DFT results

Crystal, Symmetry, Case, Functional, Remark, Result
Ni3Fe, Pmmn, "(100) surface, 4.1 Å film", PBE, -, net moment 1.3 μB per atom
tetragonal CoIr, P4/mmm, -, PBEsol, doubtful: it includes the strain energy of another functional's geometry, energy of mixing from Ir and Co in the Fm-3m structure 18.28 meV/atom